{"compound": "Ba2GeTe2F2", "space_group": "P-4m2", "system": "neutral missing barium atom, 28-atom cell, from the pure elements", "method": "r2SCAN+SOC", "ΔEf [eV]": 4.8}
{"compound": "Y3NbRu4", "space_group": "P4/mmm", "system": "Co substituting for Ru (8-fold site), 1 in 16", "method": "DFT (PBEsol)", "substitutional energy [eV]": 0.2}
{"compound": "Sb6Te3Se", "space_group": "Pm", "method": "PET-MAD-S 1.6 (machine-learned potential)", "enthalpy of formation [eV per atom]": -0.1}
{"compound": "CaMgGa3", "space_group": "I-4m2", "system": "(100) surface, 6.3 Å film", "method": "r2SCAN meta-GGA", "mean distance to the closest neighbouring atom [Å]": 2.695, "shortest interatomic distance d_min [Å]": 2.491}
{"compound": "delafossite PdCoO2 (11-20)", "space_group": "R-3m", "system": "5.6 Å film", "method": "DFT (PBEsol)", "DOS within ~0.2 eV of EF [states/eV per atom]": 0.662, "spin polarisation near the Fermi level [%]": -37.32, "maximum local spin moment [μB]": 1.389}
{"compound": "LaPSe", "space_group": "Pnma", "system": "neutral missing phosphorus atom, 24-atom cell, from the pure elements", "method": "HSE06 hybrid DFT", "remark": "doubtful: it includes the strain energy of another functional's geometry", "ΔEf [eV]": 1.1}
{"compound": "In5N4P", "space_group": "R3m", "method": "HSE06 hybrid DFT", "calculated energy band gap [eV]": 0.0}
{"compound": "Ga4Al4Se7S", "space_group": "P3m1", "system": "neutral missing gallium atom (site 1 of 4), 48-atom cell", "method": "HSE06+D3(BJ)", "remark": "doubtful", "total spin moment per cell [μB]": 0.500, "maximum local spin moment [μB]": 0.044}
{"compound": "Cu2TlAlSe4", "space_group": "I-4", "system": "tin dopant on an aluminum site, 1 in 4", "method": "PET-MAD-S 1.6+D3(BJ) (machine-learned potential)", "substitutional energy [eV]": 1.8}
{"compound": "NaAgC2 (110)", "space_group": "P4/mmm", "system": "15.8 Å film", "method": "HSE06 hybrid DFT", "EA [eV]": 3.5}
{"compound": "In5Ga3Te4Se4", "space_group": "Cm", "system": "two-dimensional structure, 2 layers", "method": "rVV10", "calculated smallest valence-to-conduction band gap at the same k-point [eV]": 0.587}
{"compound": "Rb2SrSn2Se4", "space_group": "C2/m", "system": "phosphorus dopant on a selenium site (7-fold site), 1 in 12", "method": "N12", "remark": "doubtful: it includes the strain energy of another functional's geometry", "substitutional energy [eV]": 2.1}
{"compound": "Cs2CoSeSF", "space_group": "P3m1", "method": "r2SCAN meta-GGA", "volume per atom [A^3/atom]": 23}
{"compound": "Rb2CaThSe4", "space_group": "P2/m", "system": "neutral missing selenium atom (next to 1 Ca and 2 Th), 32-atom cell, from the pure elements", "method": "HSE06 hybrid DFT", "remark": "doubtful: it includes the strain energy of another functional's geometry", "ΔEf [eV]": 5.0}
{"compound": "Ta3Ni", "space_group": "Pm-3n", "system": "neutral nitrogen in an interstitial position, 32-atom cell", "method": "HSE12", "DOS within ~0.4 eV of EF [states/eV per atom]": 0.586}
{"compound": "In8As7Sb", "space_group": "R3", "system": "P substituting for As (site 3 of 3), 1 in 14", "method": "r2SCAN meta-GGA", "remark": "doubtful: the k-points may have missed a band edge, or a crossing of bands", "calculated E_LUMO − E_HOMO [eV]": 0.035}